DFT results

Formula & Symmetry & Case & Theory & Remark & Result \\
\hline
bare Mo(110) & - & C atom (in CH3Al; bonded to 3 H and Al) of the adsorbed product of the step AlMe2* → AlMe* + Me* (earlier: AlMe3 monomer dissociates at its bond to Me), coverage 0.89 per nm² & r2SCAN+rVV10 & the product may have lower forms & d_C-H 1.09 angstrom; d_C-Al 1.96 angstrom; height h above the top non-H atom of the adsorbate-free slab 4.0 angstrom \\
zinc-blende InP & F-43m & Nb on In's site, neutral, 2 unpaired electrons, 1e20 defects/cm³ & PBEsol (partly with r2SCAN force constants) + T-matrix and Boltzmann transport & the same calculation in r2SCAN missed its lab check; leaves out scattering by the defect's spin or reorientation; from a small supercell, whose images affect the defect strongly & average defect scattering rate of 0.5 THz phonons from the force-constant difference alone 0.024 ns⁻¹; average defect scattering rate of 1 THz phonons from the force-constant difference alone 0.73 ns⁻¹; average defect scattering rate of 1.5 THz phonons from the force-constant difference alone 12 ns⁻¹; average defect scattering rate of 2 THz phonons from the force-constant difference alone 33 ns⁻¹; average defect scattering rate of 3 THz phonons from the force-constant difference alone 1.1 ns⁻¹ \\
Cu2ScSi2 & I4/mmm & at the r2SCAN equilibrium geometry & r²SCAN & - & G/A (ballistic) across (001) 0.388 ×10¹⁵ S/m²; G/A (ballistic) across (100) 0.415 ×10¹⁵ S/m²; G/A (ballistic) across (110) 0.401 ×10¹⁵ S/m²; G/A (ballistic) across (101) 0.416 ×10¹⁵ S/m²; G/A (ballistic) across (111) 0.399 ×10¹⁵ S/m² \\
Ru(CH2CHCHCH)* → Ru* + CH2CHCHCH* on the Ru(10-11) surface & - & - & harmonic transition-state theory on optB88-vdW//rev-vdW-DF2 & the same calculation in rev-vdW-DF2 missed its lab check on barriers; the barrier may be too low, as DFT didn't follow the whole path & log10 kf(200 °C) in s⁻¹ 5.3; log10 kf(300 °C) in s⁻¹ 6.6; log10 kf(400 °C) in s⁻¹ 7.5; log10 of the reverse reaction rate per site in s⁻¹ at unit coverages and 300 °C 5.2 \\
monoclinic Ga2O3 & - & N_O-C_O, q = +3, 3-coordinate O site, point group C1 & HSE06 at r2SCAN's lattice & the structure may be metastable in r2SCAN & C-N bond distance at the defect site 1.285 angstrom \\
Ge-I & - & Si_Ge-N_Ge, at the measured lattice, charge +1, C3v symmetry, atom: the defect's Si, with 1 N and 3 Ge as neighbours & r²SCAN & - & ωE (stiffest axis, all other atoms clamped) 336 cm^-1; second-highest vibrational wavenumber from the single-atom partial Hessian (all other atoms frozen) 335 cm^-1; lowest principal Einstein frequency of the atom with the rest of the lattice held fixed 335 cm^-1 \\
intermediate formed when MoF6 undergoes gas-phase ligand exchange with TiCl4 to yield MoClF5 and TiCl3F & - & S = 0, new bonds formed and old bonds not yet broken & ωB97X-D3(BJ) & - & Ti-F bond distance (bond that forms during the reaction) 2.02 angstrom; MBO of the Ti–F bond that forms in the reaction 0.33 \\
B-Ta2O5 & C2/c & Al_i & DD-RSH-CAM & a lower state may be missing; this method missed its lab check on levels & emission bandwidth at 300 K for hole capture by a center of charge +2 0.73 eV \\
amorphous InGaZnO4 & - & In atom (bonded to 5 O; to 4 O without the defect; 3.03 Å from the defect) at an O vacancy holding two H (charge +2; as one H on metal and a hydroxyl; the missing O was bonded to 2 In and 1 Ga; nearest metals Ga at 1.8 Å, In at 2.1 Å, In at 3.0 Å, Ga at 3.7 Å and Ga at 3.7 Å) & LAK on r2SCAN geometries & such values missed their lab check, which had only other elements; a learned potential made the glass & nuclear quadrupole interaction constant C_Q(¹¹⁵In) 268 MHz \\
zinc blende Ge0.5Si0.5 & - & Na_i, ordered structure, +1 charge state, defect concentration 1×10²⁰ cm⁻³, electron-phonon scattering neglected & HSE06 (partly with r2SCAN force constants) + T-matrix and Boltzmann transport & the same calculation in r2SCAN missed its lab check on dopants that give free carriers; the real, disordered material conducts heat much less well & defect contribution to the mean phonon scattering rate at 0.5 THz 0.0035 ns⁻¹; defect contribution to the mean phonon scattering rate at 1 THz 0.062 ns⁻¹; defect contribution to the mean phonon scattering rate at 1.5 THz 0.37 ns⁻¹; defect contribution to the mean phonon scattering rate at 2 THz 1.6 ns⁻¹; defect contribution to the mean phonon scattering rate at 3 THz 33 ns⁻¹; defect contribution to the mean phonon scattering rate at 4 THz 71 ns⁻¹ \\
gas-phase dissociation Nb(NMe2)⁺ → Nb + NMe2⁺ & - & - & ωB97M-V//ωB97X-D3(BJ) & not checked against measurements; a ground state's spin is unsure; the ion is taken intact, though it has a lower isomer & dissociation energy D_0 6.22 eV \\
freestanding (100)-oriented tetragonal ZrO2 (P42/nmc) thin film with a thickness of 10 cation layers & - & clean slab, indexed to a 3.6 × 3.6 × 5.2 Å bulk cell & r2SCAN+rVV10 & the same calculation in HSE06 missed its lab check; it may have no barrier to the lower form; only metastable; the k-mesh can miss a band edge & mean bulk-based ionization potential (IP) of the top and bottom surfaces 7.00 eV \\
Ru(EtCp)2 adsorbed on bare α-Al2O3(0001) & - & associative (non-dissociative) adsorption at 0.73 nm⁻² & rev-vdW-DF2//r2SCAN+rVV10 & not checked against measurements & electronic adsorption energy ΔE_ads, exothermic negative -1.49 eV \\
pyrrole adsorbed on 4H-SiC(0001), with one OH on each top Si atom & - & associative (non-dissociative) adsorption at 1.02 nm⁻² & ωB97M-V//r2SCAN+rVV10 & not checked against measurements; an idealized termination & electronic adsorption energy ΔE_ads, exothermic negative -0.49 eV \\
wurtzite Al0.75Sc0.25N in which Zn replaces 4.17% of the cations and O replaces 4.17% of the anions & - & σ = 0, single SQS configuration, Al34Sc12Zn2N46O2 & LDA & not checked against measurements & a lattice parameter 3.202 angstrom; lattice constant c 4.963 angstrom \\
vacancy-compensated Nd-doped Hf0.5Zr0.5O2 (monoclinic, P21/c) with 12.5% Nd on cation sites and 3.12% vacancies on O sites & - & σ = 0, single SQS configuration, Hf14Zr14Nd4O62 & r2SCAN+rVV10 & - & effective coordination of O atoms 3.3; average bond length of O 2.144 angstrom \\
m-HfO2 & - & Mo_i, charge -3, spin 1/2, about C1 symmetry, nucleus: O with 4 Hf at 2.11 to 2.25 Å, 3.63 Å from the atom with the most spin & r2SCAN on HSE06 geometries & this charge is never the stable one; in a test radical the isotropic part was over 25% off the all-electron value & ¹⁷O isotropic hyperfine coupling constant -11.0 MHz; axial component of the ¹⁷O hyperfine tensor, (A∥ − A_iso)/2 -2.59 MHz \\
Mo-doped Cu(110) (one substitutional dopant, site 1.2 Å below the surface) & - & - & r2SCAN+rVV10 on rescaled rev-vdW-DF2 geometries & the same calculation in rev-vdW-DF2 missed its lab check on pure metals & energy to replace one copper atom with molybdenum using the elemental solids as reservoirs 1.91 eV; segregation energy ΔE_seg referenced to a like site 3.7 Å beneath the surface (negative values favour this site) 0.01 eV \\
reaction iPr-dad* → 2 CH3CH(CH3)NCH* on Al/Ni-terminated NiAl(110) & - & iPr-dad: 1,4-diisopropyl-1,4-diazabutadiene & harmonic transition-state theory on optB88-vdW//rev-vdW-DF2 & the same calculation in rev-vdW-DF2 missed its lab check on barriers & log10 kf(200 °C) in s⁻¹ 4.2; log10 kf(300 °C) in s⁻¹ 5.7; log10 kf(400 °C) in s⁻¹ 6.7; log10 of the reverse reaction rate per site in s⁻¹ at unit coverages and 300 °C 6.2; log10 of the reactive sticking coefficient at 300 °C 0.0 \\
gaseous GeF4(NH3) & - & name: amminetetrafluorogermanium & ωB97X-D3(BJ) & - & E_ZPE 1.346 eV \\
pair of neutral Ru and Xe atoms in vacuum & - & energy: CM frame, scattering: classical, potential: repulsive part, state: lowest found & scalar-relativistic Hartree-Fock & not checked against measurements & transport cross-section σtr at E = 100 eV 5.65 Å²; transport cross-section σtr at E = 300 eV 3.60 Å²; transport cross-section σtr at E = 1000 eV 1.99 Å²; transport cross-section σtr at E = 3000 eV 1.08 Å² \\
a-InGaZnO (In:Ga:Zn = 4:2:3) & - & O atom (bonded to 2 In and 1 Ga; to 3 In and 1 Ga without the defect; 3.36 Å from the defect) at interstitial H (charge -1; as a hydroxyl; nearest metals Zn at 2.5 Å, In at 2.7 Å, In at 2.7 Å, In at 2.9 Å and Ga at 3.1 Å) & r²SCAN & not checked against measurements; a learned potential made the glass; it may ionize in a larger cell; metals trap two of the electrons, and in HSE06 such forms are almost never as stable as charge +1; without the cell's charged background, about 0.2 eV higher per unit of positive charge; with the core hole its sign may differ & O 1s binding energy shift without final-state effects, relative to the O average in the defect-free film 0.06 eV; initial-state oxygen 1s core-electron binding energy minus that of the same atom without the defect 0.09 eV \\
the gas-phase reaction WF5(NMe2) → WF5 + NMe2 & - & - & a collision-limit estimate on ωB97M-V//PBE0-D3(BJ) & not checked against measurements; unsure, as CCSD(T) disagrees & log10 of the upper limit to the high-pressure-limit rate constant (s⁻¹) at 200 °C -11.0; log10 of the upper limit to the high-pressure-limit rate constant (s⁻¹) at 300 °C -5.6; log10 of the upper limit to the high-pressure-limit rate constant (s⁻¹) at 400 °C -1.8 \\
the Al adatom on Al-terminated C2/m CuAl(11-1) & - & top atoms shifted to the lowest form found in the cut's own cell, cell with β = 125° & RPBE & not checked against measurements; another, rearranged cut of this plane is lower; this form of the face wouldn't be stable in equilibrium & E_f^eff at 300 °C (relative to stoichiometric bulk) -0.02 eV \\
a-Si3N4 surface bearing 4.3 NH2 groups and 4.3 NH groups per nm² & - & reaction N-H* + MoO2Br2 → N-MoO2Br* + HBr at a full inhibitor layer of acetylacetone (enol) (bound by Hacac + NH2* → C5H7O2* + NH3; 3.4 per nm²), less one molecule per cell,, 1.16 nm² periodic slab model & optB88-vdW//r2SCAN+rVV10 & not checked against measurements; from a constrained structure, not a true saddle; its edge-sharing tetrahedra may be unusually reactive; one patch of a glass that a learned potential made; the products lie above the transition state; the slab has a lower form & saddle-point energy relative to the isolated reactants 0.13 eV; transition-state destabilization by the inhibitor (positive if raised), inhibited minus uninhibited surface at their respective best sites 1.03 eV \\
pair of neutral Mn and Hg atoms in vacuum & - & energy: CM frame, scattering: classical, potential: repulsive part, state: lowest found & scalar-relativistic ωB97M-V & not checked against measurements & transport cross-section σtr at E = 100 eV 4.70 Å²; transport cross-section σtr at E = 300 eV 2.88 Å²; transport cross-section σtr at E = 1000 eV 1.61 Å²; transport cross-section σtr at E = 3000 eV 0.890 Å² \\
the gas-phase reaction GeCl2(NMe3) → GeCl2 + NMe3 & - & - & CCSD(T)//PBE0-D3(BJ) & not checked against measurements & DH_298 (bond dissociation enthalpy) 115.3 kJ/mol \\
adsorbed C2H6 on Rh(111) & - & - & r2SCAN+rVV10//rev-vdW-DF2 & the same calculation in rev-vdW-DF2 missed its lab check; the slab's lower magnetic state isn't used & adsorbate binding energy (negative = attractive) -0.40 eV; formation energy with CH4(g) and H2(g) as reference states 0.40 eV \\
the gas-phase ion-pair formation e⁻ + CoCl2(PMe3) → CoCl(PMe3)⁺ + Cl⁻ + e⁻ & - & - & B2GP-PLYP-D3(BJ)//ωB97X-D3(BJ) & not checked against measurements & thermodynamic energy threshold E_thr at 0 K 7.00 eV \\
h-BN & - & Rh_B, best-case growth conditions for incorporation, μ_Rh = 0 eV and μ_B = -1.77 eV with the elemental standard states as zero & r2SCAN+rVV10 with HSE06 band edges & not converged with the cell's size; not checked against measurements & formation energy in the +1 charge state with the Fermi level at the valence band maximum 4.36 eV; formation energy in the 0 charge state with the Fermi level at the valence band maximum 5.75 eV; formation energy in the -1 charge state with the Fermi level at the valence band maximum 9.52 eV; formation energy in the -2 charge state with the Fermi level at the valence band maximum 14.26 eV; formation energy with the Fermi level at midgap 5.75 eV \\
the aqueous cleavage of the Si-H bond of SiF3-H by water & - & 3 further explicit waters, in pure water, associative path & r2SCAN-D4/SMD//B3LYP-D4 & this method missed its lab check; no saddle was found, so a constrained structure stands in for it; in ωB97M-V/SMD it lies below a neighboring minimum, so is no barrier from that side & Gibbs free energy change at 25 °C from the separated reactants to transition state 1 (Si-O bond-forming step) 21.3 kJ/mol \\
alpha-GaN & - & N_i-Al_Ga, charge +2, spin 1/2, about C1 symmetry, nucleus: Ga with 4 N at 1.94 to 1.96 Å, 3.95 Å from the atom with the most spin & PBEsol on HSE06 geometries & the isotropic part lacks core polarization & gallium-69 contact hyperfine constant -7.87 MHz; ⁶⁹Ga anisotropic hyperfine parameter b (A∥ = a + 2b) 0.53 MHz \\